Calculations on Sc4CO3 (Pm-3m) with r2SCAN yield a modulus of elasticity in shear of 140 GPa and an elastic modulus (E) of 337 GPa.
Calculations on orthorhombic Co2HfSi2 (Pbcm, #57) with r2SCAN yield a volume per atom of 12.8 Å³ per atom.
With HSEsol, we obtain for Zn2OS (Pna21) a net spin moment of 0.00 μ_B/atom.
With the study of a defect in HSE06 (on r2SCAN's structures), we obtain for the point defect H_i in monoclinic Ca3HfO7Sn (Cc, #9) a HSE06 donor level of Hi below the conduction band minimum of 0.79 eV, an acceptor transition level of the defect above the valence band maximum (HSE06) of 4.28 eV and a deepest defect level from the nearest band edge (HSE06) of 0.79 eV.
With r2SCAN+rVV10, we obtain for the point defect V_S^0 in rhombohedral CdS3Sc2Se (R-3m, #166) (S-rich limit) a defect formation energy of 3.52 eV.
With r2SCAN, we obtain for triclinic Co9Ga8Sb2 (P-1, #2) a density ρ of 9.03 g/cm³, an energy relative to competing phases of 121 meV per atom, a cohesive energy per atom of 3.76 eV per atom and a total DOS at the Fermi energy of 0.30 per eV per atom.
With r2SCAN, we obtain for tetragonal Al4C4U (I4/m, #87) a modulus of elasticity in shear of 105 GPa and an elastic modulus (E) of 263 GPa.
Calculations on Zn on Al's site in InAl3Sb4 (Pmc21) with the study of a defect (r2SCAN, against HSE06's band edges) yield a ΔHf of the defect at EF = E_VBM + Eg/2 in its most favorable growth limit of -0.27 eV.
Calculations on cubic lithium iron dioxide (LiFeO2) (Fd-3m, #227) with HSE06 yield a maximum local moment m_max of 4.04 Bohr magnetons and a magnetization of 1.61 T. As measured, LiFeO2 (tetragonal, I41/amd) has an ordered moment of 4.5 μB (for Fe, 77 K).
Calculations on hexagonal HS6Ta3Tl2 (P63/mcm, #193) with r2SCAN+rVV10 yield a B0 of 64 GPa.
Calculations on cubic Ge6Os7Zr4 (Im-3m, #229) with r2SCAN yield a net spin moment of 0.00 μ_B/atom.
Calculations on Y2AlO4Cl (Pbcm) with r2SCAN+rVV10 yield a modulus of elasticity in shear of 66 GPa and an elastic modulus (E) of 168 GPa.
Calculations on Lu2Co(SeO4)2(TeO3)2 (P-1) with r2SCAN+U (remark: the magnetic order is undecided) yield a net spin moment of 0.14 μ_B/atom.
Calculations on orthorhombic AuCs3Na (Cmcm, #63) with r2SCAN+rVV10 yield a volume per atom of 65.2 Å³ per atom.
With r2SCAN+rVV10, we obtain for tetragonal Sb2ZnZr5 (I4/mcm, #140) a B0 of 120 GPa.
With r2SCAN, we obtain for LiTiO2 (Fd-3m) a maximum local moment m_max of 0.51 Bohr magnetons, a magnetization of 0.00 T, an abs(P(EF)) of 0.00 % and an E(lowest non-FM order) − E(FM) of -8 meV per magnetic atom.
With r2SCAN+rVV10, we obtain for Ba3GaN3 (P21/c) a ΔHf of -0.74 eV per atom.
With r2SCAN+U, we obtain for Mn4Sb2O9 (P-1) a ΔHf of -1.88 eV per atom.
Calculations on hexagonal CFe5Ga3 (P63/mcm, #193) with r2SCAN yield a ΔHf of 0.07 eV per atom.
Calculations on a (20-21) slab of hexagonal vanadium(III) nitride (VN) (P63/mmc, #194) with r2SCAN yield a surface energy per unit area of 2.47 J/m2.
Calculations on tetragonal Hg3S2Se4Zn3 (I-42d, #122) with r2SCAN+rVV10 yield a ΔHf of -0.54 eV per atom.
Calculations on monoclinic ditantalum pentoxide (Ta2O5) (C2/c, #15) with r2SCAN yield a density ρ of 6.84 g/cm³, an energy relative to competing phases of 107 meV per atom and a cohesive energy per atom of 7.29 eV per atom. Experimentally, Ta2O5 (phase not stated) has a cohesive energy of 7.16 eV per atom (atomization enthalpy at 298 K, from measured heats, thermochemical cycle). Experimentally, Ta2O5 (rhombic) has a density of 8.2 g/cm³.
Calculations on tetragonal GaMg2NaTe4 (I-4, #82) with r2SCAN+rVV10 yield a modulus of elasticity in shear of 10 GPa and an elastic modulus (E) of 27 GPa.
With DD-RSH-CAM with spin-orbit coupling, we obtain for CdZn3Te4 (I-42m) a computed Eg^dir − Eg (DD-RSH-CAM) of 0.00 eV.